Calculated properties

According to LC-ωPBE-D3(BJ)/SMD//B3LYP-D4, H3PO4-assisted hydrolysis of the Si–N bond in the SiCN cluster model Si(OH)3-N(CH3)SiH3 in aqueous solution (associative pathway, 3 additional explicit waters, etchant concentration 1 mol/L) (remark: this method missed its lab check; in ωB97M-V/SMD it lies below a neighboring minimum, so is no barrier from that side) has a Gibbs energy of the second transition state relative to the separated reactants (H transfer, 25 °C) of 10.1 kJ/mol and a Gibbs energy of the third transition state relative to the separated reactants (Si-N breaks, 25 °C) of 21.2 kJ/mol.
According to r2SCAN+rVV10, the etch step (*O)2(*SiF)SiF + F(g) → (*O)2SiF2 + *SiF• (F• breaking the Si-Si dimer bond; O inserted in two of its back bonds) on Si(100)-(2×1), with one F on each dimer atom (1.18 nm² cell) has a length of the new Si-F bond in the product of 1.57 Å.
At the r²SCAN level, one additional Ga atom in a low-density amorphous SiO2 network (q = +1, midgap Fermi level, mean over the most stable site in each supercell) (remark: not checked against measurements; the glass is a bond-switching model) shows a solution energy (against bulk Ga) of 1.12 eV and a solution energy (against a free Ga atom) of -1.71 eV.
According to LDA, yttrium- and hydrogen-doped tetragonal ZrO2 (space group P42/nmc) with Y on 3.12% of the cation sites and H on 1.56% of the anion sites (relaxed lattice parameters and positions (zero stress), one Zr31YO63H SQS, no configurational averaging) (remark: not checked against measurements) has a shortest edge of the pseudocubic cell of 5.037 Å, a middle edge of the pseudocubic cell of 5.037 Å and a longest edge of the pseudocubic cell of 5.112 Å.
According to harmonic transition-state theory on r2SCAN+rVV10//rev-vdW-DF2, N2H4* dissociation to NH2NH* and H* on the Ir(111) surface at a Cp precoverage of 1.9 nm⁻² (supercell area of 1.61 nm²) (remark: the same calculation in rev-vdW-DF2 missed its lab check on clean surfaces' barriers; the layer has a lower arrangement that the search missed) has a log10 of the forward rate constant in s⁻¹ (200 °C) of 5.2, a log10 of the forward rate constant in s⁻¹ (300 °C) of 6.3, a log10 of the forward rate constant in s⁻¹ (400 °C) of 7.2 and a log10 of the backward rate constant in s⁻¹ (300 °C, per site at unit coverages) of 3.5.
According to r²SCAN, C replacing O in monoclinic ZrO2 in P21/c, monoclinic (O site, CN = 4 (Zr), d_avg = 2.21 Å, M = 1 μB (q = -1), 0 μB (q = -2)) (remark: one charge is never the lowest (negative U); such energies were too low in their lab check) has a vertical emission energy if radiative (electron capture at charge -1) of 1.18 eV and a vertical photoionization energy (electron release from charge -2) of 2.90 eV.
According to B2GP-PLYP-D3(BJ)//ωB97X-D3(BJ), the gas-phase dissociative electron attachment e⁻ + AsCl2(hmds) → AsCl2⁻ + hmds (hmds: bis(trimethylsilyl)amido) (remark: not checked against measurements; a ground state's spin is unsure) has a thermochemical threshold energy at 0 K of 1.63 eV.
At the HSE06-D3(BJ)//r2SCAN+rVV10 level, the reaction HfH2* + F* + H2(g) → HfH3* + HF(g) at the added Hf atom (originally bonded to 6 F) on HfF4(100) with one added HfF4 unit (1.52 nm² cell) (remark: not checked against measurements) shows a reaction energy of the ligand's uptake of 1.79 eV.
At the DD-PBE0 on HSE06 geometries level, Sr replacing Hf next to Sc replacing Hf in hafnium zirconium oxide HfZrO4 in Pc, monoclinic (polar orthorhombic phase, Hf and Zr in alternate (001) planes, charge 0, spin 1/2, about C1 symmetry, nucleus: Zr with 7 O at 2.02 to 2.32 Å, 2.12 Å from the atom with the most spin) (remark: a lower, rearranged state exists) shows a quadrupole coupling eQVzz/h of ⁹¹Zr of -23.1 MHz and a net spin on the atom (in its Voronoi cell) of -0.012 electrons.
At the DD-RSH-CAM level, Sc replacing Be in bromellite (BeO) (remark: less sure for a partly filled d or f shell; the host's gap may be too wide; this method missed its lab check) shows a transition level above valence band (+1/0) of 8.25 eV, a transition level below conduction band (+1/0) of 3.42 eV, a transition level above valence band (0/-2) of 10.10 eV, a transition level below conduction band (0/-2) of 1.56 eV, a transition level above valence band (-2/-3) of 10.33 eV and a transition level below conduction band (-2/-3) of 1.34 eV.
At the DD-r2SCAN level, a P-vacancy complex in Ge-I (spin-polarized, total moment 1 μB at charge state 0 and 0 μB at charge state -1) (remark: the spin is unsure; depends on the cell's size; from an extrapolated curve; such barriers missed their lab check, and real ones can be far lower) shows a classical capture barrier from the configuration-coordinate curves (hole capture at charge -1) of 0.11 eV.
At the r2SCAN+rVV10 on rescaled r2SCAN geometries level, the F interstitial in cubic zirconium carbide ZrC in Fm-3m, cubic (a further low-energy defect structure, host C dislodged to an off-lattice position by F taking its site, 6 Zr and 1 C around the F atom, which lies 0.21 Å from the closest ideal C site) (remark: not checked against measurements) shows a relative energy (above r2SCAN's most stable site, which has F next to 6 Zr and 1 C, host C displaced off the lattice sites; without zero-point energy) of 0.17 eV.
At the RPBE on r2SCAN geometries level, Ca impurity in orthorhombic zirconium silicide ZrSi2 in Cmcm, orthorhombic (chemical potentials bounded by the elemental phases or spontaneous vacancy formation, competing compounds not considered) (remark: the same calculation in r2SCAN missed its lab check) shows an equilibrium activation energy of diffusion by Si vacancies, from its most stable site (Zr-rich) of 0.69 eV and an equilibrium activation energy of diffusion by Si vacancies, from its most stable site (Si-rich) of 3.77 eV.
At the optB86b-vdW on r2SCAN geometries level, V on Ti's site in Ti3SiC2 in P63/mmc (the lowest of the inequivalent sites) (remark: not checked against measurements) shows a solution energy (against bulk V and bulk Ti) of 0.64 eV.
At the r²SCAN level, hexagonal titanium silicide Ti5Si3 in P63/mcm, hexagonal (Mn5Si3 structure, under uniaxial tensile stress along [2-1-10]) (remark: run without spin, though a magnetic state lies lower at the highest stress) shows a strain energy (at 1% tensile strain) of 1.2 meV/atom, a strain energy (at 2.5% tensile strain) of 7.2 meV/atom, a strain energy (at 5% tensile strain) of 27.6 meV/atom, a strain energy (at 7.5% tensile strain) of 59.5 meV/atom, a strain energy (at 10% tensile strain) of 101.1 meV/atom and a strain energy (at 12.5% tensile strain) of 150.8 meV/atom.
According to r²SCAN, an In atom (bonded to 4 O and 1 H; to 6 O without the defect; 1.99 Å from the defect) at an O vacancy holding two H (charge 0; as two H on metals; the missing O was bonded to 2 In and 1 Ga; nearest metals Ga at 1.8 Å, In at 2.1 Å, In at 2.5 Å, Ga at 3.0 Å and Zn at 3.0 Å) in amorphous 2:3:1 indium-gallium-zinc oxide (remark: not checked against measurements; a learned potential made the glass; with the core hole its sign may differ) has an initial-state In 1s binding-energy shift (relative to its element's mean in the defect-free film) of 0.14 eV and an initial-state In 1s binding-energy shift (relative to the same atom without the defect) of 0.32 eV.
At the harmonic transition-state theory on optB88-vdW//rev-vdW-DF2 level, the reaction of adsorbed SiH4 with adsorbed chlorine to form adsorbed SiH3 and adsorbed HCl on Si/Ti-terminated C54-TiSi2(131), with cell axes ordered a < b < c (remark: the same calculation in rev-vdW-DF2 missed its lab check on barriers; the path's real top is probably higher; probably too high; only an estimate, as no saddle converged; a reactant or product has no intact minimum) shows a log10 of the forward rate constant in s⁻¹ (200 °C, per site at unit coverages) of -5.9, a log10 of the forward rate constant in s⁻¹ (300 °C, per site at unit coverages) of -2.3 and a log10 of the forward rate constant in s⁻¹ (400 °C, per site at unit coverages) of 0.2.
According to r²SCAN, an O atom (bonded to 1 Ga and 3 Zn; to 1 Ga and 2 Zn without the defect; 2.56 Å from the defect) at an O vacancy holding one H (charge -1; as H on metal; the missing O was bonded to 1 In, 1 Ga and 2 Zn; nearest metals Ga at 1.5 Å, Zn at 1.9 Å, In at 2.0 Å, Zn at 2.7 Å and Zn at 2.8 Å) in amorphous 5:1:6 indium-gallium-zinc oxide (remark: such values missed their lab check; a learned potential made the glass; it may ionize in a larger cell; metals trap two of the electrons, and in HSE06 such forms are almost never as stable as charge +1) has a quadrupole coupling C_Q of ¹⁷O of -1.67 MHz and a field-gradient asymmetry η of 0.51.
At the DD-RSH-CAM level, Ce replacing Y in yttrium aluminum garnet (Y3Al5O12) (remark: a further charge may be stable; not checked against measurements) shows a highest stable charge of 1 e.
According to r²SCAN, antipolar orthorhombic (Pbca) HfO2 with Er on 6.25% of the cation sites and compensating vacancies on 1.56% of the O sites (clamped to the polar phase's (001) plane at +2% biaxial strain, in its own lowest orientation, one quasi-random Hf30Er2O63 cell) (remark: not checked against measurements) has a shortest edge of the pseudocubic cell of 4.962 Å, a middle edge of the pseudocubic cell of 5.145 Å and a longest edge of the pseudocubic cell of 5.365 Å.
At the RPBE//rev-vdW-DF2 level, the reaction SiH3N(CH3)2* → SiH2N(CH3)2* + H* on Si-terminated CoSi2(111) precovered with 2.7 Me-amd per nm² (1.49 nm² cell, Me-amd: N,N'-dimethylacetamidinate) (remark: the layer has a lower arrangement that the search missed) shows an energy of the transition state relative to the gas-phase reactant of 1.74 eV.
According to PBEsol ΔSCF on r2SCAN geometries, a missing N atom next to Ca replacing Ga in wurtzite GaN in P63mc, hexagonal (charge 0, atom: Ga with 3 N at 1.92 to 1.96 Å, 1.9 Å from the defect) (remark: such values missed their lab check, which had only other elements) has a core-level Ga 2p binding-energy shift (relative to the perfect crystal) of 0.20 eV.
At the binary-encounter-Bethe (BEB) theory on G0W0 levels//ωB97X-D3(BJ) level, gaseous Se(CF3)2 (name: bis(trifluoromethyl)selenium) (remark: not checked against measurements) shows a total electron-impact ionization cross section at 12 eV of 0.203 Å², a total electron-impact ionization cross section at 15 eV of 0.782 Å², a total electron-impact ionization cross section at 20 eV of 2.46 Å², a total electron-impact ionization cross section at 30 eV of 6.42 Å², a total electron-impact ionization cross section at 50 eV of 10.8 Å² and a total electron-impact ionization cross section at 70 eV of 12.5 Å².
According to r²SCAN, Sr on Sc's site in ScAl7N8 in Cm (an ordered alloy) has a Bader charge of the Sr atom (defect charge -1) of 1.37 e.
At the DD-r2SCAN level, Zn on Ga's site next to interstitial Li in beta-Ga2O3 in C2/m (in its lowest form at each charge) (remark: its two charges lie on unlike sites or axes; not checked against measurements) shows a transition level above valence band (+1/0) of 1.17 eV, a pressure coefficient of the transition level's height above the valence band (+1/0) of -3 meV/GPa and a pressure coefficient of the transition level's depth below the conduction band (+1/0) of 48 meV/GPa.
At the r2SCAN molecular dynamics level, the recoil ejection of Ti from the surface of initially bare TiN(100), then modified (N replaced by O: 11.2 per nm²) (kick along the outward normal to the Ti atom, which has 5 Ti-O bonds to the surface and lies 0.88 Å below the highest atom, 0.71 nm² cell at 0 K, one trajectory after a recoil of 5.955 eV) shows a gain in potential energy (at 117.3 fs) of 4.78 eV, a gain in potential energy (at 153.79 fs) of 4.98 eV and a gain in potential energy (at 198.7 fs) of 5.03 eV.
At the r2SCAN+rVV10 level, polar Pca2₁ ZrO2 containing Be on 3.12% of cation sites together with compensating O-site vacancies on 1.56% of O sites ((111) film, 0% biaxial strain, Zr31BeO63 SQS cell, homogeneous polarization switching with polar and spacer layers interchanged) shows a volume per cation site (at the transition state) of 33.85 Å³ and a computed band gap (at the transition state) of 4.40 eV.
At the HSE06 on r2SCAN geometries level, an O atom (bonded to 2 In, 1 Ga and 1 Zn; 3.18 Å from the defect) at interstitial H (charge -1; as a hydroxyl; nearest metals In at 2.6 Å, Zn at 2.6 Å, Zn at 2.6 Å, In at 2.7 Å and In at 2.8 Å) in amorphous In-Ga-Zn oxide (In:Ga:Zn = 2:1:2) (remark: such values missed their lab check; a learned potential made the glass; it may ionize in a larger cell; metals trap two of the electrons, and in HSE06 such forms are almost never as stable as charge +1) shows a quadrupole coupling C_Q of ¹⁷O of -3.88 MHz.
According to HSE06, Rh replacing In in tetragonal indium aluminum phosphide InAlP2 in P-4m2, tetragonal (remark: less sure for a partly filled d or f shell; a charge may not be stable) has a transition level above valence band (+2/+1) of 0.01 eV and a transition level below conduction band (+2/+1) of 2.26 eV.
According to PBEsol, one Mo adatom on strained Ti(0001) (εxx = εyy = +3%) (remark: functionals disagree on its spin) has a distance to the nearest Ti atom (at the easiest hop's saddle) of 2.28 Å, a height above the clean surface's outermost atom (at the easiest hop's saddle) of 1.42 Å and a magnitude of its Hirshfeld spin moment (at the easiest hop's saddle) of 0.01 μB.
At the TASK on r2SCAN geometries level, InAlP2 (P-4m2) doped with cadmium to 6.8×10²⁰ cm⁻³ (6.25% of the aluminum sites) (ordered alloy, periodically repeated neutral dopants, lattice constants fixed at the undoped r2SCAN values, no SOC) (remark: not checked against measurements) shows a Fermi level below the valence band edge (undoped host with as many holes in jellium) of 0.218 eV.
According to r2SCAN+rVV10, Cd/1H-MoTe2 monolayer with one upper-face Te monovacancy (one Cd atom, no substrate) (at the site where it settles coming from above) (remark: this method missed its lab check) has a height above the sheet's mid-plane of 1.82 Å.